We ran r2SCAN with a full core hole on an O atom (of a hydroxyl; neighbours Zn at 1.98 Å (which has 4 O), In at 2.20 Å (6 O), In at 2.46 Å (6 O); H at 0.980 Å; 0.98 Å from the defect) at interstitial H (charge +1; as a hydroxyl; nearest metals Zn at 2.4 Å, In at 2.7 Å, In at 2.9 Å, Zn at 2.9 Å and In at 2.9 Å) in a-InGaZnO4 (convolved with a 1 eV broadening function, energies calibrated on the observed peak of ZnO) (remark: not checked against measurements; a learned potential made the glass; includes a lasting rearrangement of the glass) and found that its oxygen K-edge photoabsorption cross section at peak 1 of 2 is 1.22 Mb and its O K-edge XANES peak height (absolute cross section, 2nd of 2 peaks) is 1.09 Mb.

When the reaction O-H* + MoCl5 → O-MoCl4* + HCl at a full inhibitor layer of butylphosphonic acid (bound by BuPO3H2 + OH* → PC4H10O3* + H2O; 5.6 per nm²), less one molecule per cell, on OH-covered Cu2O(100) (5.6 bridging OH per nm²), a model for native Cu oxide (in-plane cell area 1.43 nm²) is calculated with r2SCAN+rVV10 (remark: not checked against measurements; a higher saddle may lie on the way; a surface atom is drawn up, over an unknown barrier; an unconfirmed saddle; the reference layer relaxed to a lower form), the transition-state energy relative to the separated reactants is -0.06 eV and the TS energy on the inhibited surface relative to that on the uninhibited surface, each at its best site is 2.18 eV.

When gaseous PdCp(OH)⁺ (doublet, cation of: (cyclopentadienyl)(hydroxo)palladium) is calculated with ωB97X-D3(BJ), the shortest Pd–C bond length (central atom to ligand) is 2.126 angstrom, the largest Pd–C separation between centre and ligand is 2.284 angstrom, the Pd-O internuclear distance is 1.852 angstrom and the Cp–Pd–O bond angle is 148 °.

We ran rev-vdW-DF2 on the reaction Ru(cymene)* → Ru(cyclo[C(CH(CH3)2)CHCHC(CH2)CHCH])* + H* on Ru(0001) (cymene: p-cymene) and found that its C–H distance in the transition state, breaking bond is 1.57 angstrom, its magnitude of the TS imaginary frequency with the slab atoms held fixed is 959 cm^-1, its total net Bader charge of the adsorbed species in the TS geometry is 0.08 e and its ZPE(TS) − ZPE(reactant state) is -0.17 eV.